We ran PBEsol on Al7P4Sb3 [R3m] and found that its elastic constant C44 is 30.95 GPa, its ν_VRH is 0.274, its Vickers hardness predicted by an empirical model is 5.486 GPa, its longitudinal sound velocity vl (polycrystalline) is 5.896 km s⁻¹, its transverse acoustic velocity vT in polycrystalline form is 3.288 km s⁻¹ and its Debye temperature ΘD from the average sound velocity is 378.2 K.

When ZrTaNb2 [#225] is calculated with PBEsol, the elastic constant C44 is 25.68 GPa, the ν_VRH is 0.411, the longitudinal sound velocity vl (polycrystalline) is 4.419 km s⁻¹, the transverse acoustic velocity vT in polycrystalline form is 1.714 km s⁻¹ and the Debye temperature ΘD from the average sound velocity is 218.9 K.

We ran MACE-MPA-0 (machine-learned potential) on YSbO3 [R3m] and found that its elastic constant C44 is 18.32 GPa, its ν_VRH is 0.332, its longitudinal sound velocity vl (polycrystalline) is 4.791 km s⁻¹, its transverse acoustic velocity vT in polycrystalline form is 2.401 km s⁻¹ and its Debye temperature ΘD from the average sound velocity is 303.8 K.

When HfLi3CuZn [R3m] is calculated with PET-OMat-S (machine-learned potential), the elastic constant C44 is 28.92 GPa, the ν_VRH is 0.273, the longitudinal sound velocity vl (polycrystalline) is 3.926 km s⁻¹, the transverse acoustic velocity vT in polycrystalline form is 2.193 km s⁻¹ and the Debye temperature ΘD from the average sound velocity is 296.8 K.

When WPt2S2Se4 [#156] is calculated with rVV10, the elastic constant C44 is 17.95 GPa and the ν_VRH is 0.266.

When Sn3Ge3Pb4 [#160] is calculated with PET-OMat-S (machine-learned potential), the elastic constant C44 is 10.38 GPa, the ν_VRH is 0.358, the longitudinal sound velocity vl (polycrystalline) is 2.692 km s⁻¹, the transverse acoustic velocity vT in polycrystalline form is 1.267 km s⁻¹ and the Debye temperature ΘD from the average sound velocity is 129.4 K.

We ran PET-OMAD-S (machine-learned potential) on Ag2InBSe4 [#82] and found that its elastic constant C44 is 19.06 GPa, its ν_VRH is 0.374, its longitudinal sound velocity vl (polycrystalline) is 3.816 km s⁻¹, its transverse acoustic velocity vT in polycrystalline form is 1.709 km s⁻¹ and its Debye temperature ΘD from the average sound velocity is 202.4 K.

When LiTaOsGe [#216] is calculated with PBEsol, the elastic constant C44 is 132.1 GPa, the ν_VRH is 0.308, the longitudinal sound velocity vl (polycrystalline) is 4.937 km s⁻¹, the transverse acoustic velocity vT in polycrystalline form is 2.602 km s⁻¹ and the Debye temperature ΘD from the average sound velocity is 358.6 K.

We ran PET-MAD-S 1.6 (machine-learned potential) on BaCaAg2As2 [P-3m1] and found that its elastic constant C44 is 28.28 GPa, its ν_VRH is 0.261, its longitudinal sound velocity vl (polycrystalline) is 3.963 km s⁻¹, its transverse acoustic velocity vT in polycrystalline form is 2.255 km s⁻¹ and its Debye temperature ΘD from the average sound velocity is 255.6 K.

We ran PET-MAD-S 1.6 (machine-learned potential) on Ba2SH2 [I4/mmm] and found that its elastic constant C44 is 14.26 GPa, its ν_VRH is 0.280, its longitudinal sound velocity vl (polycrystalline) is 3.888 km s⁻¹, its transverse acoustic velocity vT in polycrystalline form is 2.151 km s⁻¹ and its Debye temperature ΘD from the average sound velocity is 251.6 K.

When Mg2Zn4Se5Te [#156] is calculated with PET-OMat-S (machine-learned potential), the elastic constant C44 is 15.84 GPa, the ν_VRH is 0.320, the longitudinal sound velocity vl (polycrystalline) is 4.094 km s⁻¹, the transverse acoustic velocity vT in polycrystalline form is 2.108 km s⁻¹ and the Debye temperature ΘD from the average sound velocity is 237.9 K.

When CuZr3N4 [#139] is calculated with MACE-MPA-0 (machine-learned potential), the elastic constant C44 is 81.65 GPa, the ν_VRH is 0.301, the longitudinal sound velocity vl (polycrystalline) is 6.464 km s⁻¹, the transverse acoustic velocity vT in polycrystalline form is 3.451 km s⁻¹ and the Debye temperature ΘD from the average sound velocity is 504.0 K.

We ran MACE-MPA-0 (machine-learned potential) on CsInTe2 [#119] and found that its elastic constant C44 is 10.47 GPa, its ν_VRH is 0.286, its longitudinal sound velocity vl (polycrystalline) is 2.518 km s⁻¹, its transverse acoustic velocity vT in polycrystalline form is 1.377 km s⁻¹ and its Debye temperature ΘD from the average sound velocity is 131.8 K.

When LiSbAs2 [I-42d] is calculated with MACE-MPA-0 (machine-learned potential), the elastic constant C44 is 6.34 GPa, the ν_VRH is 0.422, the longitudinal sound velocity vl (polycrystalline) is 3.218 km s⁻¹, the transverse acoustic velocity vT in polycrystalline form is 1.179 km s⁻¹ and the Debye temperature ΘD from the average sound velocity is 133.3 K.

When RhIn2 [#225] is calculated with BEEF-vdW, the elastic constant C44 is 25.93 GPa, the Drude plasma energy ħω_p averaged over directions is 6.766 eV, the ρ × λ (directional average) is 9.403 10⁻¹⁶ Ω m², the ν_VRH is 0.358, the longitudinal sound velocity vl (polycrystalline) is 3.774 km s⁻¹ and the transverse acoustic velocity vT in polycrystalline form is 1.774 km s⁻¹.

When RbIF6 [#148] is calculated with SevenNet-0 (machine-learned potential), the elastic constant C44 is 4.11 GPa, the ν_VRH is 0.200, the longitudinal sound velocity vl (polycrystalline) is 1.940 km s⁻¹, the transverse acoustic velocity vT in polycrystalline form is 1.188 km s⁻¹ and the Debye temperature ΘD from the average sound velocity is 147.4 K.